DFT results

When a Si dangling bond (backed by one Ge, one O and one Si) with added SH near the interface of HfO2/SiO2 on Si0.75Ge0.25(001) strained to Si (0.6 Å into the Si0.75Ge0.25 from interface 1, its upper (001) face against SiO2) is calculated with r2SCAN (remark: one site in one model; the site was built around H, so may be tight; a lower structure may be missing; not checked against measurements), the passivation reaction energy (negative if exothermic) exchanging atoms with orthorhombic S8 and H2 molecules (Fermi level at mid-gap of Si0.75Ge0.25) is -1.44 eV and the passivation reaction energy (negative if exothermic) from H2S, releasing 1/2 H2 (Fermi level at mid-gap of Si0.75Ge0.25) is -1.16 eV.
When a Si dangling bond (backed by two O and one Si) with added SH near the interface of SiO2 on Si(110) (1.4 Å into the amorphous SiO2 from interface 1) is calculated with HSE06 (remark: one site in one model; the site was built around H, so may be tight; a lower structure may be missing; not checked against measurements), the passivation reaction energy (negative if exothermic) exchanging atoms with orthorhombic S8 and H2 molecules (Fermi level at mid-gap of Si) is -1.57 eV and the defect passivation energy with H2S as the reactant and 1/2 H2 as the byproduct (Fermi energy at the center of the silicon bandgap, negative if exothermic) is -1.15 eV.
We ran r2SCAN on a Si dangling bond (backed by three Si) with added SH near the interface of HfO2 on Si(001) (0.6 Å deep in Si, interface 1, top HfO2/Si(001) interface) (remark: one site in one model; the site was built around H, so may be tight; a lower structure may be missing; not checked against measurements) and found that its passivation reaction energy (negative if exothermic) exchanging atoms with orthorhombic S8 and H2 molecules (Fermi level at mid-gap of Si) is -0.82 eV and its defect passivation energy with H2S as the reactant and 1/2 H2 as the byproduct (Fermi energy at the center of the silicon bandgap, negative if exothermic) is -0.54 eV.
We ran r2SCAN on an O vacancy with added SH near the interface of amorphous Al2O3 on amorphous InGaZnO4 (0.6 Å deep in a-Al2O3, measured from interface 1) (remark: one site in one model; a lower structure may be missing; the passivant doesn't stay bonded at the defect; not checked against measurements) and found that its passivation reaction energy (negative if exothermic) exchanging atoms with orthorhombic S8 and H2 molecules (Fermi level at mid-gap of amorphous InGaZnO4) is 1.10 eV and its energy change on passivation from H2S, evolving 1/2 H2, with the Fermi level at midgap of amorphous InGaZnO4 (exothermic < 0) is 1.38 eV.
We ran HISS on a Si dangling bond (backed by two N and one O) with added SH near the interface of Si4O5N2 on Si(001) (1.9 Å into the amorphous Si4O5N2 from interface 1) (remark: one site in one model; the site was built around H, so may be tight; a lower structure may be missing; not checked against measurements) and found that its passivation reaction energy (negative if exothermic) exchanging atoms with orthorhombic S8 and H2 molecules (Fermi level at mid-gap of Si) is -1.59 eV and its defect passivation energy with H2S as the reactant and 1/2 H2 as the byproduct (Fermi energy at the center of the silicon bandgap, negative if exothermic) is -1.09 eV.